Calculated properties

compound & space group & case & theory & remark & mean Fermi velocity [10⁵ m/s] \\
\hline
L10 NiFe & P4/mmm & +1.5% biaxial strain in the (110) plane & LDA & doubtful & 3.594 \\
HgHf2Ti & P4/mmm & on the lattice of MgHf2Ti & mBEEF & - & 2.544 \\
orthorhombic SrPtSb$_{2}$ & Cmmm, #65 & - & r²SCAN & doubtful & 5.453 \\
tetragonal W$_{2}$MoPt & P4/mmm, #123 & - & SOGGA & doubtful & 5.990 \\
tetragonal Pd$_{3}$Cu & I4/mmm, #139 & - & HSE06 & - & 3.861 \\
CaSn2Sb & P4/mmm & - & LAK & doubtful & 7.763 \\
hexagonal NbPdGe & P$\bar{6}$m2, #187 & - & WC & doubtful & 3.223 \\
L12 AgCu$_{3}$ & - & on the lattice of PdCu3 & mBEEF & doubtful & 9.298 \\
tetragonal Ca$_{2}$AuIn & P4/mmm, #123 & - & OFR2 & doubtful & 5.255 \\
cubic Nb$_{3}$Rh & Fm$\bar{3}$m, #225 & - & LDA & doubtful & 3.556 \\
cubic Sc$_{2}$AgGa & Fm$\bar{3}$m, #225 & - & MS2 & - & 3.457 \\
tetragonal Cu$_{2}$NiPt & P4/mmm, #123 & - & LDA & - & 2.485 \\